First-principles data

Within DFT-LDA, ZrO2 (polar orthorhombic, No. 29) doped with Y and Ta on 6.25% and 6.25% of the cation sites respectively ((001) film at +2% biaxial strain, one quasi-random Zr28Y2Ta2O64 cell, single domain, axis 1 the long one and 3 along the polarization as counted from fluorite) (remark: not checked against measurements) is found to have a d33,f (clamped film, out-of-plane) of -7.17 pm/V.

a shorted capacitor of tetragonal (P4mm) PbZr0.5Ti0.5O3 (001) between NbO2-ended SrNbO3(001) electrodes (17 cation planes thick, ending in PbO, ordered alloy, cubic perovskite SrNbO3 strained to fit the film, abrupt single-domain model, planes counted from the interface that the polarization points away from) was studied in r²SCAN+rVV10 (remark: not checked against measurements), where its PDOS of cation plane 1 at the Fermi level equals 0.0060 per eV per cation, its PDOS of cation plane 2 at the Fermi level equals 0.066 per eV per cation, its PDOS of cation plane 3 at the Fermi level equals 0.0025 per eV per cation, its PDOS of cation plane 4 at the Fermi level equals 0.068 per eV per cation, its PDOS of cation plane 5 at the Fermi level equals 0.0032 per eV per cation and its PDOS of cation plane 6 at the Fermi level equals 0.099 per eV per cation.

An In atom (with a share of the trapped electrons; neighbours O at 2.10, 2.11, 2.13 and 2.25 Å; nearest metal Zn at 2.63 Å; 2.04 Å from the defect) at an O vacancy holding one H (charge -1; as H on metal; the missing O was bonded to 1 In and 3 Zn; nearest metals Zn at 1.6 Å, Zn at 1.8 Å, In at 2.0 Å, Zn at 2.1 Å and Zn at 3.5 Å) in a-In–Ga–Zn–O with cation ratio In:Ga:Zn = 1:1:4 was studied in HSE06 ΔSCF on r²SCAN geometries (remark: not checked against measurements; a learned potential made the glass; it may ionize in a larger cell; metals trap two of the electrons, and in HSE06 such forms are almost never as stable as charge +1; without the cell's charged background, about 0.2 eV higher per unit of positive charge), where its ΔBE(In 3d) relative to the In mean in the defect-free film equals -0.66 eV.

planar-constrained hexagonal h-AlN with 16.7% of the cations replaced by B (stress-free, one quasi-random Al40B8N48 cell) was studied in r²SCAN+rVV10 (remark: not checked against measurements), where its unit-cell dimension a equals 3.121 Å and its lattice constant c equals 4.507 Å.

Interstitial H (0.4 Å outside the electrode's outer plane that the polarization points towards; nearest its centre are H at 0.0 Å, W at 1.9 Å and W at 1.9 Å) in a stack of orthorhombic Hf0.5Zr0.5O2 between W(001) electrodes with 6.0 more O per nm² was studied in PBEsol on r²SCAN geometries (remark: atoms' shifts narrowly missed their lab check; one small model of the interface; the stack has a lower, rebuilt form), where its defect-induced initial-state O 1s CLS of a single atom at 4.1 Å from the centre of the defect equals -0.01 eV.

Within RPBE//r²SCAN+rVV10, the removal of one surface atom as AlCl3(g) on structurally rearranged OH-functionalized amorphous Al2O3 that has adsorbed 3.6 HCl molecules per square nanometer (1.11 nm² cell) (remark: not checked against measurements; a rebuilt layer, which a real surface needn't reach; an upper bound; one patch of a glass that a learned potential made) is found to have a lowest removal energy found among the sites, with any ligands supplied by the surface of 1.63 eV.

Within transition-state theory on r²SCAN+rVV10, the reaction [C2H3O2]* + HfCl4 → Cl* + [C2H3O2]HfCl3* at a full inhibitor layer of acetic acid (bound by AcOH + OH* → C2H3O2* + H2O; 4.1 per nm²), less one molecule per cell, on native oxide of molybdenum, modeled as amorphous MoO3 with 4.1 OH per nm² (1.46 nm² cell, gas at 10 Pa) (remark: not checked against measurements; a structure isn't fully relaxed; one patch of a glass that a learned potential made; other bonds change too; the product can fall back, so it assumes a further step that takes 1 s; the reference layer relaxed to a lower form; with estimated vibrations) is found to have a lg(r_net / s⁻¹) per site, competing pathways excluded, T = 150 °C of 1.7, a lg(r_net / s⁻¹) per site, competing pathways excluded, T = 250 °C of -1.3 and a lg(r_net / s⁻¹) per site, competing pathways excluded, T = 350 °C of -3.3.

Within ωB97M(2)//PBE0-D3(BJ), the gas-phase reaction WEtCl5 → WCl5 + Et (remark: spin-orbit coupling is treated only roughly) is found to have an enthalpy of bond dissociation at 298 K of 99.9 kJ mol⁻¹.